Calculated properties

Within DFT-r2SCAN, BaMn2Ge2 [I4/mmm] is found to have a volume dependence of the magnetic moment, ∂ln m/∂ln V of 0.34 and a B of 57.0 GPa. Within r2SCAN+U, Cl3 F5 Pu3 [No. 189] is found to have a Drude plasma frequency of 0.71 eV, a Fermi-surface rms average of vF of 0.69 ×10⁵ m/s, a ρ0 × λ of 73.2 ×10⁻¹⁶ Ω m², a lowest Drude plasma frequency of 0.15 eV, a largest principal plasma frequency of 1.21 eV and a best-axis ρλ of 25.7 ×10⁻¹⁶ Ω m². Within DFT-r2SCAN, Au2 La4 N1 [No. 64] is found to have an electron occupation of the 2p subshell per nitrogen atom of 3.9 and a nitrogen 2p band centre (filled states only, Fermi level at zero) of -2.92 eV. Within r2SCAN+rVV10, C16H8F4N2 [C2/c] is found to have an electron occupation of the 2p subshell per carbon atom of 2.7, a band center ε_2p − E_VBM of occupied C states of -4.97 eV, an electron occupation of the 1s subshell per hydrogen atom of 0.7, a band center ε_1s − E_VBM of occupied H states of -5.52 eV, an electron occupation of the 2p subshell per nitrogen atom of 3.6 and a band center ε_2p − E_VBM of occupied N states of -2.94 eV. Within DFT-r2SCAN, ordered Ba₀.₂₅Sr₀.₇₅ZrO₃ [No. 6] is found to have an enthalpy of formation of -3.58 eV per atom. PdTe4 [Pmna] was studied in r2SCAN+rVV10, where its ρλ along the worst axis equals 49.5 ×10⁻¹⁶ Ω m². In7 Zr3 [No. 12] was studied in DFT-r2SCAN, where its average QTAIM charge of Zr equals 1.08 e and its average QTAIM charge of In equals -0.46 e. Ca3 Zn11 [No. 71] was studied in DFT-r2SCAN, where its electron occupation of the 3d subshell per zinc atom equals 10 and its zinc 3d band centre (filled states only, Fermi level at zero) equals -7.52 eV.